Within r²SCAN, Ga substituting for Hf (4-fold site) in Hf3Si2 (space group P4/mbm) (1 in 18) is found to have an a-axis lattice constant of 6.961 Å, a cell length c of 3.665 Å, a mean dopant-site bond length (CN = 4) of 2.804 Å and a ΔV/V (per-atom volumes) of -0.974 %. Co substituting for Si in Fe5Si3 (space group P63/mcm) (1 in 12) was studied in r²SCAN (remark: doubtful: the cells may differ in a second way, such as a distortion that only some of them made, so their differences needn't come from the stated change), where its a-axis lattice constant equals 6.726 Å, its cell length c equals 4.657 Å, its mean dopant-site bond length (CN = 11) equals 2.485 Å and its ΔV/V (per-atom volumes) equals 0.909 %. Within r2SCAN+D3(BJ), trigonal Sn3GeS2Se6 (space group No. 156) is found to have an a-axis lattice constant of 3.728 Å and a cell length c of 24.49 Å. Within r2SCAN+rVV10, NiV2F12 (space group P-1) is found to have an a-axis lattice constant of 4.788 Å, a b lattice parameter of 5.154 Å and a cell length c of 8.426 Å. orthorhombic Y5Ir2Pb (space group No. 69) was studied in GGA-PBEsol, where its a-axis lattice constant equals 10.88 Å, its b lattice parameter equals 10.90 Å and its cell length c equals 13.48 Å. Within r²SCAN, Cd at the Au position (Cd_{Au}) in cubic MgScPtAu (space group No. 216) (1 out of 16) is found to have an a-axis lattice constant of 6.549 Å, a mean dopant-site bond length (CN = 8) of 2.890 Å and a ΔV/V (per-atom volumes) of 0.305 %. Zr at the Ti position (Zr_{Ti}) (next to 12 Co and 4 Ti) in monoclinic Ti3NbCo8 (space group No. 8) (1 out of 9) was studied in r²SCAN, where its a-axis lattice constant equals 8.116 Å, its b lattice parameter equals 4.686 Å, its cell length c equals 8.114 Å, its mean dopant-site bond length (CN = 16) equals 2.816 Å and its ΔV/V (per-atom volumes) equals 1.043 %. Within r²SCAN, vanadium at the Cr position (site 1 of 2) in orthorhombic chrome carbide (space group No. 63) (1 out of 18) is found to have an a-axis lattice constant of 2.812 Å, a b lattice parameter of 9.165 Å, a cell length c of 6.877 Å, a mean dopant-site bond length (CN = 4) of 1.983 Å and a ΔV/V (per-atom volumes) of 0.545 %. Within r²SCAN, I at the Se position (I_{Se}) (5-fold site) in monoclinic KZrSe2F (space group No. 11) (1 out of 16) is found to have an a-axis lattice constant of 7.658 Å, a b lattice parameter of 3.891 Å, a cell length c of 9.109 Å, a mean dopant-site bond length (CN = 2) of 3.041 Å and a ΔV/V (per-atom volumes) of 1.207 %. Within r²SCAN, N substituting for O (site 4 of 4) in Ba2Nb5O9 (space group P4/mmm) (1 in 18) is found to have an a-axis lattice constant of 4.177 Å, a cell length c of 12.28 Å, a mean dopant-site bond length (CN = 3) of 2.051 Å and a ΔV/V (per-atom volumes) of 0.138 %. Within r²SCAN, Cu at the Cr position (Cu_{Cr}) in hexagonal CrSnO2 (space group No. 194) (1 out of 8) is found to have an a-axis lattice constant of 3.060 Å, a cell length c of 12.96 Å, a mean dopant-site bond length (CN = 6) of 2.105 Å and a ΔV/V (per-atom volumes) of -0.899 %. rhombohedral Ba2Pt6GaAs (space group No. 166) was studied in r²SCAN, where its a-axis lattice constant equals 6.691 Å and its cell length c equals 16.93 Å. Pd substituting for Ag in SrCaAgBi (space group F-43m) (1 in 8) was studied in r²SCAN, where its a-axis lattice constant equals 7.804 Å, its mean dopant-site bond length (CN = 8) equals 3.285 Å and its ΔV/V (per-atom volumes) equals -1.450 %. Ir substituting for Cu in 2H-YCuO2 (space group P63/mmc) (25% Ir) was studied in r²SCAN, where its a-axis lattice constant equals 3.514 Å, its cell length c equals 11.48 Å, its mean dopant-site bond length (CN = 2) equals 1.966 Å and its ΔV/V (per-atom volumes) equals 0.237 %. Within r²SCAN, RuTeSe (space group P2/m) is found to have an a-axis lattice constant of 5.161 Å, a b lattice parameter of 3.914 Å, a cell length c of 6.234 Å, a D_calc of 8.123 g/cm^3, a nearest-neighbor distance averaged over all atoms of 2.543 Å and an average distance from Ru to its 6 nearest neighbors of 2.564 Å. Within r²SCAN, Li at the Mg position (Li_{Mg}) (13-fold site) in hexagonal Mg6YAg4 (space group No. 187) (1 out of 18) is found to have an a-axis lattice constant of 8.539 Å, a cell length c of 3.681 Å, a mean dopant-site bond length (CN = 13) of 3.188 Å and a ΔV/V (per-atom volumes) of -0.236 %. Within HSE, Pb at the Mg position (Pb_{Mg}) in cubic magnesium orthogermanate (space group No. 227) (1 out of 16) is found to have an a-axis lattice constant of 8.339 Å, a mean dopant-site bond length (CN = 6) of 2.370 Å and a ΔV/V (per-atom volumes) of 3.360 %. monoclinic Cd2Hg2S3Se (space group No. 6) was studied in GGA-PBEsol, where its a-axis lattice constant equals 5.925 Å, its b lattice parameter equals 4.186 Å, its cell length c equals 8.373 Å, its D_calc equals 6.406 g/cm^3, its nearest-neighbor distance averaged over all atoms equals 2.548 Å and its conventional-cell β equals 90.02 °. KBaSb (space group F-43m) was studied in HSE, where its a-axis lattice constant equals 8.243 Å, its D_calc equals 3.536 g/cm^3, its nearest-neighbor distance averaged over all atoms equals 3.569 Å and its shortest interatomic distance equals 3.569 Å. Sb substituting for Te (next to 4 Hg) in Hg4Zn2Se3Te3 (space group Pm) (1 in 6) was studied in r²SCAN, where its a-axis lattice constant equals 7.554 Å, its b lattice parameter equals 4.351 Å, its cell length c equals 10.90 Å, its mean dopant-site bond length (CN = 4) equals 2.717 Å and its ΔV/V (per-atom volumes) equals -0.469 %. S at the Cl position (S_{Cl}) in triclinic ThTlTe2Cl (space group No. 2) (1 out of 6) was studied in r²SCAN, where its a-axis lattice constant equals 4.527 Å, its b lattice parameter equals 9.340 Å, its cell length c equals 9.548 Å, its avg. dopant–NN distance equals 2.530 Å and its ΔV/V (per-atom volumes) equals -0.684 %. Br at the Se position (Br_{Se}) (site 3 of 3) in trigonal MgCd3Se3Te (space group No. 156) (1 out of 12) was studied in r²SCAN, where its a-axis lattice constant equals 4.423 Å, its cell length c equals 14.37 Å, its mean dopant-site bond length (CN = 4) equals 2.909 Å and its ΔV/V (per-atom volumes) equals 1.988 %. LaMn2BSi2 (space group P4/mmm) was studied in r²SCAN (remark: doubtful: the cells may be in different spin or electronic states, so their differences needn't come from the stated change), where its a-axis lattice constant equals 3.992 Å and its cell length c equals 5.504 Å. Within r²SCAN, Li at the Mo position (Li_{Mo}) in tetragonal TaMoN (space group No. 129) (1 out of 8) is found to have an a-axis lattice constant of 3.068 Å, a cell length c of 7.788 Å, an avg. dopant–NN distance of 2.058 Å and a ΔV/V (per-atom volumes) of -0.919 %.